When Sn2AuPt9 (P4/mmm) is calculated with DFT (r2SCAN), the electrons per atom (filled shells, Sn 5p) is 2.5 and the band centre from the Fermi level (filled shells, Sn 5p) is -5.24 eV.
We ran DFT (r2SCAN) on NpScNa2S4 (P2/m) and found that its electrons per atom (filled shells, Sc 3d) is 1.5, its electrons per atom (filled shells, Np 6d) is 2.0, its electrons per atom (filled shells, Np 5f) is 4.2, its band centre from the valence band top (filled shells, Np 5f) is -0.84 eV, its electrons per atom (filled shells, S 3p) is 4.8 and its band centre from the valence band top (filled shells, S 3p) is -3.67 eV.
When Ag2La3N (Cmmm) is calculated with DFT (r2SCAN), the electrons per atom (filled shells, La 5d) is 2.0, the band centre from the Fermi level (filled shells, La 5d) is -1.85 eV, the electrons per atom (filled shells, La 4f) is 0.2, the band centre from the Fermi level (filled shells, La 4f) is -1.96 eV, the electrons per atom (filled shells, Ag 4d) is 9.7 and the band centre from the Fermi level (filled shells, Ag 4d) is -5.19 eV.
When ZnIrRh6 (C2/m) is calculated with DFT (r2SCAN), the electrons per atom (filled shells, Rh 4d) is 8.2, the band centre from the Fermi level (filled shells, Rh 4d) is -3.04 eV, the electrons per atom (filled shells, Ir 5d) is 7.8, the band centre from the Fermi level (filled shells, Ir 5d) is -3.66 eV, the electrons per atom (filled shells, Zn 3d) is 10 and the band centre from the Fermi level (filled shells, Zn 3d) is -7.20 eV.
When La11In6Si4 (I4/mmm) is calculated with DFT (r2SCAN), the electrons per atom (filled shells, In 5p) is 2.1, the band centre from the Fermi level (filled shells, In 5p) is -1.48 eV, the electrons per atom (filled shells, Si 3p) is 3.0 and the band centre from the Fermi level (filled shells, Si 3p) is -1.51 eV.
When IrRh2V3 (Cmmm) is calculated with DFT (r2SCAN), the electrons per atom (filled shells, V 3d) is 3.8, the band centre from the Fermi level (filled shells, V 3d) is -2.08 eV, the electrons per atom (filled shells, Rh 4d) is 8.3, the band centre from the Fermi level (filled shells, Rh 4d) is -3.19 eV, the electrons per atom (filled shells, Ir 5d) is 7.9 and the band centre from the Fermi level (filled shells, Ir 5d) is -3.61 eV.
When CoO2 (Pnma) is calculated with r2SCAN+U, the electrons per atom (filled shells, Co 3d) is 6.9, the band centre from the valence band top (filled shells, Co 3d) is -3.49 eV, the electrons per atom (filled shells, O 2p) is 4.8 and the band centre from the valence band top (filled shells, O 2p) is -3.43 eV.
When H5O7InP2 (P6_3mc) is calculated with r2SCAN+rVV10, the electrons per atom (filled shells, P 3p) is 1.5, the band centre from the valence band top (filled shells, P 3p) is -5.34 eV, the electrons per atom (filled shells, O 2p) is 5.0 and the band centre from the valence band top (filled shells, O 2p) is -3.32 eV.
We ran r2SCAN+rVV10 on RbKIn2Cl8 (I-4) and found that its electrons per atom (filled shells, Rb 4p) is 6.0, its band centre from the valence band top (filled shells, Rb 4p) is -7.96 eV, its electrons per atom (filled shells, K 3p) is 6.0, its band centre from the valence band top (filled shells, K 3p) is -10.94 eV, its electrons per atom (filled shells, In 5s) is 0.8 and its band centre from the valence band top (filled shells, In 5s) is -5.83 eV.
We ran r2SCAN+rVV10 on C34H30N4O2 (P-1) and found that its electrons per atom (filled shells, C 2p) is 2.8, its band centre from the valence band top (filled shells, C 2p) is -4.85 eV, its electrons per atom (filled shells, H 1s) is 0.7, its band centre from the valence band top (filled shells, H 1s) is -5.95 eV, its electrons per atom (filled shells, O 2p) is 4.7 and its band centre from the valence band top (filled shells, O 2p) is -4.52 eV.
When Mn2FeAlO6 (P1) is calculated with r2SCAN+U, the electrons per atom (filled shells, Mn 3d) is 4.9, the band centre from the valence band top (filled shells, Mn 3d) is -4.26 eV, the electrons per atom (filled shells, Fe 3d) is 5.7, the band centre from the valence band top (filled shells, Fe 3d) is -6.79 eV, the electrons per atom (filled shells, Al 3p) is 0.6 and the band centre from the valence band top (filled shells, Al 3p) is -5.51 eV.
When La3SbI3 (I4_132) is calculated with r2SCAN+rVV10, the electrons per atom (filled shells, La 5d) is 2.2, the band centre from the Fermi level (filled shells, La 5d) is -2.85 eV, the electrons per atom (filled shells, La 4f) is 0.2, the band centre from the Fermi level (filled shells, La 4f) is -2.30 eV, the electrons per atom (filled shells, Sb 5s) is 1.4 and the band centre from the Fermi level (filled shells, Sb 5s) is -9.59 eV.